Calculated properties

CHF3 adsorbed on a bare amorphous InGaZnO4 slab (adsorbed without dissociation, 0.86/nm²) was studied in r2SCAN+rVV10 (remark: one small patch, and a learned potential made the glass), where its adsorbate charge state from Bader charge analysis (net charge, electron gain negative) equals -0.02 e and its shift in the local vacuum level above the surface upon adsorption equals -0.13 eV.
A C atom (in C10H11HfO; bonded to H, 2 C and Hf; one of 10 alike) of the adsorbed product of the step O-Hf(C5H5)2Cl* + H2O → O-Hf(C5H5)2(OH)* + HCl (earlier: HfCp2Cl2 binds at O-H and loses Cl as HCl) on α-cristobalite SiO2(101) with 4.9 single silanols per nm² (coverage 0.61 per nm²) was studied in r2SCAN on r2SCAN+rVV10 geometries (remark: the product may have lower forms), where its Bader atomic charge q(C) in the electronic ground state equals -0.19 e, its net Bader charge of the core-ionized carbon atom, core-hole charge included equals -1.28 e, its change in adsorbate Bader electron population from the ground state to the core-hole state (overestimates electron transfer) equals 0.09 and its spread of initial-state C 1s binding-energy shifts over like sites (maximum minus minimum) equals 0.38 eV.